Task: estimate the PBE+U result for MnCr₅O₁₂ in #5.
Answer: heat of formation -1.9 eV atom⁻¹

Task: estimate the PET-OMat-S (machine-learned potential) result for Ta2Ir in I4/mcm.
Answer: elastic stiffness constant C44 65.21 GPa, Hill-averaged Poisson ratio 0.363, longitudinal wave speed c_L in a polycrystal 4.344 km s⁻¹, polycrystalline transverse sound velocity 2.012 km s⁻¹ and Debye temperature from elastic constants 259.1 K

Q: What does GGA-PBEsol give for PtCoFe in #107 (in the FeCoNi lattice)?
A: The net magnetic moment μ is 0.9 Bohr magnetons per atom.

Task: estimate the r²SCAN result for TaSi₃C₄ in #156 ([112̄0] axis strained uniaxially by +3%).
Answer: theoretical E_g 0.0 eV